- amorphous In-Zn oxide (In:Zn = 5:1), O atom (bonded to 1 In and 2 Zn; 2.85 Å from the defect) at interstitial H (charge -1; as H on metal; nearest metals In at 1.9 Å, In at 2.3 Å, Zn at 2.6 Å, Zn at 2.9 Å and In at 3.2 Å): LAK on r2SCAN geometries (remark: such values missed their lab check; a learned potential made the glass; usually not the lowest form at this charge) quadrupole coupling C_Q of ¹⁷O 4.20 MHz
- a free-standing (001) film of 2 cation layers cut from polar orthorhombic (Pca21) ZrO2, polar axis c, in-plane lattice relaxed, with areas as cut, bare, faces named by its polarization as cut: r2SCAN+rVV10 (remark: not checked against measurements; the film left that phase as it relaxed, and what it became depends on the search) effective coordination number in cation layer 1 (counted from the polarization's positive face) 4.9, effective coordination number in cation layer 2 (counted from the polarization's positive face) 4.9
- bare anatase TiO2(101), ordered monolayer of the amine C12H27N (R-NH2 → RNH2*, R = dodecyl), 2.58 molecules per nm², 1 per cell: optB88-vdW on rev-vdW-DF2 geometries (remark: not checked against measurements) reaction energy per molecule (from the uncoated surface and the gas, negative if favourable) -2.63 eV
- Hf0.5Zr0.5O2 in the tetragonal P42/nmc phase with 18.8% tin substitution on the cation sublattice, stress-free, one quasi-random Hf13Zr13Sn6O64 cell: HSE06 (remark: not checked against measurements; the tetragonal cell is distorted, and is tetragonal only on average) mean optical permittivity 4.43
- ZnO (P63mc) with Al on 1.39% of the Zn sites (5.9×10²⁰ cm⁻³), periodic array of neutral dopants, at the undoped r2SCAN lattice, no spin-orbit coupling: LAK on r2SCAN geometries (remark: not checked against measurements) dopant scattering potential for electrons (rms matrix element times cell volume, between states 0.40 Å⁻¹ apart and 0.54 eV from the band edge) 45 eV Å³
- amorphous In-Ga-Zn oxide (In:Ga:Zn = 2:3:1), O atom (bonded to 1 In, 2 Ga and 1 Zn at 1.86 to 2.25 Å), defect-free, quenched sample 1: r2SCAN with semicore states (remark: such values missed their lab check; a learned potential made the glass) quadrupole coupling C_Q of ¹⁷O -1.96 MHz
- w-CuBr with a 180° domain wall on (31-40), an IDB* with a kink every 3½ cells, whose step moves those kinks: r2SCAN+rVV10 (remark: this method missed its lab check) expansion across the wall -13 pm
- [FeF6]3- in aqueous media, octahedral, sextet: ωB97M-V/SMD//B3LYP-D4 with no outer waters intrinsic atomic orbital charge on Fe 2.00 e, mean intrinsic atomic orbital charge per F ligand -0.83 e, spin population on Fe 4.39
- otherwise H-passivated Si(001)-2×1 surface, reaction SiCl3* + H* → SiCl2* + HCl(g) (elimination from an adsorbed fragment; the group's Cl leaves with the other site's H) at neighbouring atoms of two dimers in one row (Si-SiCl3 and Si-H), 2.36 nm² cell: r2SCAN+rVV10 (remark: not checked against measurements; the path's product lies well above the lowest) reaction energy (to the separated products) 3.47 eV, reaction energy (to the adsorbed products, before desorption) 3.23 eV, desorption energy of the gaseous product 0.25 eV
- MoO(PhEt) adsorbed on Mo(110), PhEt: ethylbenzene: optB88-vdW//rev-vdW-DF2 (remark: the same calculation in rev-vdW-DF2 missed its lab check) formation energy (against Mo(s), CH4(g), H2O(g) and H2(g)) 4.28 eV
- the aqueous cleavage of the Si-O bond of Si(OSiH3)2(OH)-OSiH3 (a cluster model of SiO2) by H3PO4 with H3O⁺, 3 further explicit waters, etchant at 1 mol/L, its parts already together, associative path: ωB97M-V/C-PCM//B3LYP-D4 (remark: this method missed its lab check) Gibbs energy of the reactant complex relative to the separated reactants (25 °C) 28.4 kJ/mol, Gibbs energy of the first transition state relative to the separated reactants (Si-O forms, 25 °C) 60.2 kJ/mol, Gibbs energy of the first intermediate relative to the separated reactants (adduct, 25 °C) 57.0 kJ/mol, Gibbs energy of the second transition state relative to the separated reactants (H transfer, 25 °C) 76.3 kJ/mol, Gibbs energy of the second intermediate relative to the separated reactants (adduct, 25 °C) 63.8 kJ/mol, Gibbs energy of the third intermediate relative to the separated reactants (adduct, 25 °C) 60.3 kJ/mol
- S-decorated O vacancy near the interface of amorphous HfO2 on amorphous In3GaZn2O8, 0.5 Å into the amorphous In3GaZn2O8 from interface 1: TASK (remark: one site in one model; the glass itself may hold the carrier; includes a wider rearrangement of the stack; the same calculation in HSE06 missed its lab check) transition level above valence band of amorphous In3GaZn2O8 (+4/0) 0.42 eV